Calculated properties

formula	space group	case	lab value	method	result
Rb2CuTaTe4	Fddd	-	-	r2SCAN+rVV10	shear modulus of elasticity 5.9 GPa; modulus of elasticity in tension 16 GPa
BaCO3	R3m	-	-	HSE06	theoretical E_gap 6.29 eV
FeNbO4	P-421m	(110) surface	-	r2SCAN+U	γ_surf 0.71 J m⁻²
NaSn2As2	R-3m	-	-	r2SCAN+rVV10, from the Fermi surface	mean plasma frequency 2.75 eV
WInO4	Pnma	element: O	-	HSE06, with a core hole and no reference	average O 1s binding energy (HSE06, core hole) 528.57 eV
SnIrZrLi	F-43m	-	-	r2SCAN with spin-orbit coupling	r²SCAN spin-splitting energy ΔE at the VBM 6 meV; linear spin-splitting coefficient at the valence band maximum (r2SCAN) 0.12 eV Å; Rashba contribution to the spin texture at the valence band edge (r2SCAN) 0.00 %; r2SCAN spin splitting at the conduction band minimum 0.000 meV; linear-in-k spin-splitting parameter of the conduction band edge from r²SCAN 0.05 eV Å
π-SnSe	P213	-	SnSe (Pnma): density = 6.18 g/cm³ (theoretical (fully dense) density)	PBEsol	ρ_calc 6.26 g/cc; energy relative to the most stable decomposition products 20 meV per atom
Ti4GeSi3(014) surface	P2_1/m	-	-	r²SCAN	γ_surf 1.47 J m⁻²